Computed values

An In atom (neighbours O at 2.14, 2.15, 2.15, 2.15, 2.19 and 2.23 Å; nearest metal Zn at 2.88 Å; 4.49 Å from the defect) at interstitial H (charge 0; as H on metal; nearest metals Zn at 1.7 Å, In at 2.1 Å, Zn at 3.0 Å, Zn at 3.3 Å and In at 3.4 Å) in amorphous In-Zn-O with In:Zn = 2:1 was studied in LAK on r²SCAN geometries (remark: a learned potential made the glass; the structure isn't a minimum in HSE06; this form is never the stable one in HSE06), where its s-projected atomic spin population (PAW sphere) equals -0.001 electrons, its α minus β p-electron population in the atom's PAW sphere equals 0.000 electrons and its d-orbital spin population in the atom's PAW sphere equals 0.001 electrons.
Within LAK on r²SCAN geometries, a Ga atom (neighbours O at 1.83, 1.90, 1.95 and 2.32 Å; nearest metal Zn at 2.48 Å; 1.93 Å from the defect) with the most spin in its sphere at an O vacancy (charge +1; the missing O was bonded to 1 In, 1 Ga and 2 Zn; nearest metals Ga at 1.9 Å, Zn at 2.2 Å, Zn at 2.2 Å, In at 2.4 Å and In at 3.5 Å) in amorphous 3:2:1 indium-gallium-zinc oxide (remark: a learned potential made the glass; it may ionize in a larger cell; this form is never the stable one in HSE06) is found to have a s-projected atomic spin population (PAW sphere) of 0.067 electrons, an α minus β p-electron population in the atom's PAW sphere of 0.084 electrons and a d-orbital spin population in the atom's PAW sphere of 0.015 electrons.
Within LAK on r²SCAN geometries, a Ga atom (neighbours O at 1.82, 1.83, 1.88 and 2.10 Å; H at 1.74 Å; nearest metal Ga at 2.98 Å; 1.74 Å from the defect) at an O vacancy holding two H (charge +1; as two H on metals; the missing O was bonded to 1 In, 1 Ga and 2 Zn; nearest metals In at 1.8 Å, Zn at 2.2 Å, Zn at 2.2 Å, Ga at 2.3 Å and Zn at 3.5 Å) in amorphous 2:1:1 indium-gallium-zinc oxide (remark: a learned potential made the glass; the structure isn't a minimum in HSE06; this form is never the stable one in HSE06) is found to have a s-projected atomic spin population (PAW sphere) of -0.002 electrons, an α minus β p-electron population in the atom's PAW sphere of 0.008 electrons and a d-orbital spin population in the atom's PAW sphere of 0.014 electrons.
Within HSE06 on r²SCAN geometries, a Ga atom (neighbours O at 1.82, 1.87 and 1.88 Å; nearest metal Zn at 2.85 Å; 1.79 Å from the defect) with the most spin in its sphere at an O vacancy (charge +1; the missing O was bonded to 1 Ga and 2 Zn; nearest metals Zn at 1.4 Å, Ga at 1.8 Å, Zn at 3.0 Å, Zn at 3.3 Å and Ga at 3.4 Å) in amorphous Ga-Zn-O with Ga:Zn = 1:2 (remark: a learned potential made the glass; this form is never the stable one in HSE06) is found to have a s-projected atomic spin population (PAW sphere) of 0.106 electrons, an α minus β p-electron population in the atom's PAW sphere of 0.118 electrons and a d-orbital spin population in the atom's PAW sphere of 0.007 electrons.
Within HSE06 on r²SCAN geometries, an O atom (neighbours Ga at 1.85 Å (which has 3 O), Ga at 1.90 Å (5 O), Zn at 1.98 Å (5 O); 3.13 Å from the defect) at an O vacancy (charge +1; the missing O was bonded to 1 In, 1 Ga and 2 Zn; nearest metals Ga at 1.8 Å, Zn at 2.1 Å, Zn at 2.5 Å, In at 2.6 Å and Ga at 3.5 Å) in InGaZnO4 (amorphous, quench rate = 3 K/ps) (remark: a learned potential made the glass; it may ionize in a larger cell; this form is never the stable one in HSE06) is found to have a s-projected atomic spin population (PAW sphere) of 0.006 electrons and an α minus β p-electron population in the atom's PAW sphere of 0.049 electrons.
Within HSE06 on r²SCAN geometries, an O atom (neighbours Zn at 1.99 Å (which has 3 O), Zn at 2.12 Å (5 O), Zn at 2.15 Å (4 O), Zn at 2.21 Å (4 O), In at 2.25 Å (6 O); 2.54 Å from the defect) at an O vacancy (charge +1; the missing O was bonded to 4 Zn; nearest metals Zn at 1.8 Å, Zn at 1.9 Å, Zn at 2.0 Å, Zn at 2.5 Å and Zn at 3.2 Å) in amorphous In-Zn-O with In:Zn = 1:5 (remark: a learned potential made the glass; this form is never the stable one in HSE06) is found to have a s-projected atomic spin population (PAW sphere) of 0.003 electrons and an α minus β p-electron population in the atom's PAW sphere of 0.034 electrons.
Within LAK on r²SCAN geometries, a Ga atom (neighbours O at 1.85, 1.85 and 1.87 Å; nearest metal Zn at 3.07 Å; 1.76 Å from the defect) with the most spin in its sphere at an O vacancy (charge +1; the missing O was bonded to 1 Ga and 2 Zn; nearest metals Ga at 1.8 Å, Zn at 2.0 Å, Zn at 2.3 Å, Zn at 3.1 Å and Zn at 3.1 Å) in amorphous 1:1:4 indium-gallium-zinc oxide (remark: a learned potential made the glass; this form is never the stable one in HSE06) is found to have a s-projected atomic spin population (PAW sphere) of 0.106 electrons, an α minus β p-electron population in the atom's PAW sphere of 0.106 electrons and a d-orbital spin population in the atom's PAW sphere of 0.004 electrons.
An O atom (neighbours Zn at 1.94 Å (which has 4 O), In at 2.11 Å (5 O), In at 2.17 Å (6 O), In at 2.17 Å (6 O); 2.59 Å from the defect) at interstitial H (charge 0; as H on metal; nearest metals Zn at 1.7 Å, In at 2.7 Å, In at 2.7 Å, In at 2.8 Å and In at 3.0 Å) in amorphous 4:1:1 indium-gallium-zinc oxide was studied in HSE06 on r²SCAN geometries (remark: a learned potential made the glass; this form is never the stable one in HSE06), where its s-projected atomic spin population (PAW sphere) equals 0.003 electrons and its α minus β p-electron population in the atom's PAW sphere equals 0.047 electrons.
Within HSE06 on r²SCAN geometries, an In atom (neighbours O at 2.07, 2.12, 2.12, 2.18 and 2.18 Å; nearest metal Zn at 2.91 Å; 4.66 Å from the defect) at an O vacancy holding one H (charge 0; as H on metal; the missing O was bonded to 1 Ga and 3 Zn; nearest metals Zn at 1.8 Å, Ga at 1.8 Å, Zn at 2.9 Å, Zn at 3.4 Å and Zn at 3.4 Å) in amorphous 1:1:2 indium-gallium-zinc oxide (remark: a learned potential made the glass; this form is never the stable one in HSE06) is found to have a s-projected atomic spin population (PAW sphere) of 0.002 electrons, an α minus β p-electron population in the atom's PAW sphere of 0.001 electrons and a d-orbital spin population in the atom's PAW sphere of 0.001 electrons.
Within HSE06 on r²SCAN geometries, an O atom (neighbours In at 2.15 Å (which has 5 O), In at 2.21 Å (5 O), In at 2.23 Å (6 O), In at 2.24 Å (6 O); 3.13 Å from the defect) at an O vacancy (charge +1; the missing O was bonded to 2 In and 2 Zn; nearest metals Zn at 1.8 Å, In at 2.1 Å, Zn at 2.2 Å, In at 2.9 Å and Zn at 3.0 Å) in amorphous In-Zn-O with In:Zn = 1:3 (remark: a learned potential made the glass; it may ionize in a larger cell; this form is never the stable one in HSE06) is found to have a s-projected atomic spin population (PAW sphere) of 0.007 electrons and an α minus β p-electron population in the atom's PAW sphere of 0.051 electrons.
A Zn atom (neighbours O at 1.91, 1.97 and 2.00 Å; nearest metal Zn at 2.86 Å; 2.16 Å from the defect) at an O vacancy (charge +1; the missing O was bonded to 1 In, 1 Ga and 2 Zn; nearest metals Ga at 1.8 Å, Zn at 2.2 Å, Zn at 2.3 Å, In at 2.5 Å and Zn at 3.5 Å) in amorphous In-Ga-Zn oxide (In:Ga:Zn = 2:1:3) was studied in HSE06 on r²SCAN geometries (remark: a learned potential made the glass; this form is never the stable one in HSE06), where its s-projected atomic spin population (PAW sphere) equals 0.006 electrons, its α minus β p-electron population in the atom's PAW sphere equals 0.011 electrons and its d-orbital spin population in the atom's PAW sphere equals 0.006 electrons.
Within HSE06 on r²SCAN geometries, a Ga atom (neighbours O at 1.80, 1.87, 1.87 and 1.89 Å; nearest metal Ga at 3.11 Å; 4.17 Å from the defect) at an O vacancy (charge +1; the missing O was bonded to 2 In, 1 Ga and 1 Zn; nearest metals In at 1.9 Å, Zn at 2.2 Å, In at 2.4 Å, Ga at 2.6 Å and Ga at 3.7 Å) in amorphous 2:3:1 indium-gallium-zinc oxide (remark: a learned potential made the glass; it may ionize in a larger cell; this form is never the stable one in HSE06) is found to have a s-projected atomic spin population (PAW sphere) of 0.004 electrons, an α minus β p-electron population in the atom's PAW sphere of 0.003 electrons and a d-orbital spin population in the atom's PAW sphere of 0.001 electrons.
Within LAK on r²SCAN geometries, a Ga atom (neighbours O at 1.82, 1.90, 1.92 and 1.96 Å; H at 1.75 Å; nearest metal Ga at 2.86 Å; 1.75 Å from the defect) at interstitial H (charge 0; as H on metal; nearest metals Ga at 1.8 Å, Ga at 2.2 Å, Ga at 2.6 Å, Ga at 2.8 Å and Ga at 3.4 Å) in amorphous Ga2O3 (remark: a learned potential made the glass; this form is never the stable one in HSE06) is found to have a s-projected atomic spin population (PAW sphere) of -0.011 electrons, an α minus β p-electron population in the atom's PAW sphere of 0.005 electrons and a d-orbital spin population in the atom's PAW sphere of 0.025 electrons.
Within r2SCAN meta-GGA, an O atom (neighbours Ga at 1.89 Å (which has 3 O), Ga at 1.92 Å (4 O), Ga at 1.92 Å (4 O); 2.55 Å from the defect) at an O vacancy (charge +1; the missing O was bonded to 2 Ga and 1 Zn; nearest metals Ga at 1.4 Å, Ga at 1.8 Å, Zn at 2.6 Å, Ga at 3.5 Å and Zn at 3.6 Å) in amorphous Ga-Zn-O with Ga:Zn = 2:1 (remark: a learned potential made the glass; this form is never the stable one in HSE06) is found to have a s-projected atomic spin population (PAW sphere) of 0.006 electrons and an α minus β p-electron population in the atom's PAW sphere of 0.060 electrons.
A Ga atom (neighbours O at 1.86, 1.88, 1.96 and 2.00 Å; H at 1.78 Å; nearest metal Ga at 3.00 Å; 1.78 Å from the defect) at an O vacancy holding one H (charge 0; as H on metal; the missing O was bonded to 3 Ga; nearest metals Ga at 1.6 Å, Ga at 1.8 Å, Ga at 2.0 Å, Ga at 3.5 Å and Ga at 3.5 Å) in amorphous Ga-Zn-O with Ga:Zn = 5:1 was studied in LAK on r²SCAN geometries (remark: a learned potential made the glass; the structure isn't a minimum in HSE06; this form is never the stable one in HSE06), where its s-projected atomic spin population (PAW sphere) equals 0.016 electrons, its α minus β p-electron population in the atom's PAW sphere equals 0.024 electrons and its d-orbital spin population in the atom's PAW sphere equals 0.008 electrons.
A Ga atom (neighbours O at 1.82, 1.84, 1.84 and 1.86 Å; nearest metal Zn at 2.99 Å; 4.49 Å from the defect) at an O vacancy (charge +1; the missing O was bonded to 2 Ga and 2 Zn; nearest metals Zn at 1.6 Å, Ga at 1.8 Å, Ga at 2.3 Å, Zn at 2.4 Å and Ga at 3.4 Å) in amorphous 1:3:2 indium-gallium-zinc oxide was studied in LAK on r²SCAN geometries (remark: a learned potential made the glass; this form is never the stable one in HSE06), where its s-projected atomic spin population (PAW sphere) equals 0.002 electrons, its α minus β p-electron population in the atom's PAW sphere equals 0.003 electrons and its d-orbital spin population in the atom's PAW sphere equals 0.001 electrons.
A Ga atom (neighbours O at 1.84, 1.86, 1.86 and 1.87 Å; nearest metal Ga at 3.06 Å; 4.41 Å from the defect) at an O vacancy (charge +1; the missing O was bonded to 1 In and 2 Ga; nearest metals In at 1.6 Å, Ga at 2.6 Å, Ga at 3.1 Å, Zn at 3.3 Å and Ga at 3.4 Å) in amorphous 1:4:1 indium-gallium-zinc oxide was studied in r2SCAN meta-GGA (remark: a learned potential made the glass; this form is never the stable one in HSE06), where its s-projected atomic spin population (PAW sphere) equals 0.003 electrons, its α minus β p-electron population in the atom's PAW sphere equals 0.001 electrons and its d-orbital spin population in the atom's PAW sphere equals 0.001 electrons.
Within LAK on r²SCAN geometries, a Ga atom (neighbours O at 1.89, 1.90, 1.92 and 1.92 Å; nearest metal Zn at 2.88 Å; 1.65 Å from the defect) at an O vacancy (charge +1; the missing O was bonded to 1 In, 2 Ga and 1 Zn; nearest metals Ga at 1.7 Å, Zn at 1.9 Å, In at 2.5 Å, Ga at 2.7 Å and Ga at 3.0 Å) in amorphous In-Ga-Zn oxide (In:Ga:Zn = 1:3:6) (remark: a learned potential made the glass; it may ionize in a larger cell; this form is never the stable one in HSE06) is found to have a s-projected atomic spin population (PAW sphere) of 0.021 electrons, an α minus β p-electron population in the atom's PAW sphere of 0.017 electrons and a d-orbital spin population in the atom's PAW sphere of 0.008 electrons.
Within r2SCAN meta-GGA, a Ga atom (neighbours O at 1.80, 1.83, 1.84 and 1.89 Å; nearest metal Zn at 2.69 Å; 7.51 Å from the defect) at an O vacancy holding one H (charge 0; as H on metal; the missing O was bonded to 1 Ga and 3 Zn; nearest metals Ga at 1.7 Å, Zn at 2.2 Å, Zn at 2.3 Å, Zn at 2.7 Å and Zn at 3.3 Å) in amorphous Ga-Zn oxide (Ga:Zn = 1:5) (remark: a learned potential made the glass; it may ionize in a larger cell; this form is never the stable one in HSE06) is found to have a s-projected atomic spin population (PAW sphere) of 0.003 electrons, an α minus β p-electron population in the atom's PAW sphere of 0.003 electrons and a d-orbital spin population in the atom's PAW sphere of 0.000 electrons.
Within LAK on r²SCAN geometries, a Ga atom (neighbours O at 1.78, 1.83 and 1.87 Å; nearest metal Ga at 2.83 Å; 2.29 Å from the defect) at an O vacancy holding one H (charge 0; as H on metal; the missing O was bonded to 2 Ga and 1 Zn; nearest metals Zn at 1.9 Å, Ga at 1.9 Å, Ga at 2.3 Å, Zn at 3.3 Å and Ga at 3.3 Å) in amorphous Ga-Zn-O with Ga:Zn = 1:1 (remark: a learned potential made the glass; this form is never the stable one in HSE06) is found to have a s-projected atomic spin population (PAW sphere) of 0.027 electrons, an α minus β p-electron population in the atom's PAW sphere of 0.062 electrons and a d-orbital spin population in the atom's PAW sphere of 0.016 electrons.
Within r2SCAN meta-GGA, a Zn atom (neighbours O at 1.92, 1.95, 2.11 and 2.34 Å; H at 1.78 Å; nearest metal In at 3.22 Å; 1.78 Å from the defect) at interstitial H (charge 0; as H on metal; nearest metals Zn at 1.8 Å, Ga at 2.5 Å, Ga at 2.9 Å, Ga at 3.0 Å and Ga at 3.1 Å) in amorphous 1:2:1 indium-gallium-zinc oxide (remark: a learned potential made the glass; this form is never the stable one in HSE06) is found to have a s-projected atomic spin population (PAW sphere) of -0.004 electrons, an α minus β p-electron population in the atom's PAW sphere of 0.016 electrons and a d-orbital spin population in the atom's PAW sphere of 0.051 electrons.
Within HSE06 on r²SCAN geometries, an H atom (neighbours Zn at 1.74 Å (which has 3 O), Zn at 1.85 Å (4 O), In at 2.04 Å (4 O); nearest O at 2.58 and 2.65 Å) at an O vacancy holding one H (charge 0; as H on metal; the missing O was bonded to 1 In and 2 Zn; nearest metals Zn at 1.8 Å, Zn at 2.0 Å, In at 2.1 Å, In at 3.2 Å and Zn at 3.3 Å) in amorphous In-Zn oxide (In:Zn = 1:2) (remark: a learned potential made the glass; it may ionize in a larger cell; this form is never the stable one in HSE06) is found to have a s-projected atomic spin population (PAW sphere) of 0.003 electrons.
An O atom (neighbours Ga at 1.84 Å (which has 3 O), Ga at 1.85 Å (4 O), In at 2.23 Å (5 O); 2.95 Å from the defect) at an O vacancy (charge +1; the missing O was bonded to 1 In and 2 Ga; nearest metals Ga at 1.8 Å, Ga at 2.1 Å, In at 2.3 Å, In at 3.1 Å and In at 3.5 Å) in amorphous In-Ga-O with In:Ga = 2:1 was studied in LAK on r²SCAN geometries (remark: a learned potential made the glass; it may ionize in a larger cell; this form is never the stable one in HSE06), where its s-projected atomic spin population (PAW sphere) equals 0.006 electrons and its α minus β p-electron population in the atom's PAW sphere equals 0.050 electrons.
An O atom (neighbours Zn at 2.02 Å (which has 5 O), In at 2.15 Å (6 O), In at 2.22 Å (6 O), In at 2.22 Å (6 O); 2.43 Å from the defect) at interstitial H (charge 0; as H on metal; nearest metals Zn at 1.7 Å, In at 2.7 Å, In at 2.9 Å, Zn at 2.9 Å and In at 3.5 Å) in amorphous 5:1:3 indium-gallium-zinc oxide was studied in r2SCAN meta-GGA (remark: a learned potential made the glass; the structure isn't a minimum in HSE06; this form is never the stable one in HSE06), where its s-projected atomic spin population (PAW sphere) equals 0.005 electrons and its α minus β p-electron population in the atom's PAW sphere equals 0.098 electrons.
An O atom (neighbours In at 2.05 Å (which has 4 O), In at 2.16 Å (6 O), In at 2.16 Å (5 O); 3.52 Å from the defect) at an O vacancy (charge +1; the missing O was bonded to 4 In; nearest metals In at 1.9 Å, In at 2.2 Å, In at 2.3 Å, In at 2.6 Å and In at 3.6 Å) in amorphous In2O3 was studied in r2SCAN meta-GGA (remark: a learned potential made the glass; it may ionize in a larger cell; this form is never the stable one in HSE06), where its s-projected atomic spin population (PAW sphere) equals 0.002 electrons and its α minus β p-electron population in the atom's PAW sphere equals 0.042 electrons.
Within r2SCAN meta-GGA, an H atom (neighbours Zn at 1.63 Å (which has 3 O), Zn at 1.87 Å (4 O), In at 2.42 Å (5 O); nearest O at 2.20 and 2.65 Å) at interstitial H (charge 0; as H on metal; nearest metals Zn at 1.6 Å, Zn at 1.9 Å, In at 2.4 Å, Zn at 3.1 Å and Zn at 3.2 Å) in amorphous In-Zn-O with In:Zn = 1:1 (remark: a learned potential made the glass; the structure isn't a minimum in HSE06; this form is never the stable one in HSE06) is found to have a s-projected atomic spin population (PAW sphere) of 0.117 electrons.
An In atom (neighbours O at 2.03, 2.09, 2.13, 2.16 and 2.23 Å; H at 2.03 Å; nearest metal In at 3.17 Å; 2.03 Å from the defect) at interstitial H (charge 0; as H on metal; nearest metals In at 2.0 Å, In at 2.1 Å, Zn at 3.1 Å, In at 3.2 Å and In at 3.5 Å) in amorphous In-Zn oxide (In:Zn = 5:1) was studied in r2SCAN meta-GGA (remark: a learned potential made the glass; the structure isn't a minimum in HSE06; this form is never the stable one in HSE06), where its s-projected atomic spin population (PAW sphere) equals -0.012 electrons, its α minus β p-electron population in the atom's PAW sphere equals -0.006 electrons and its d-orbital spin population in the atom's PAW sphere equals 0.021 electrons.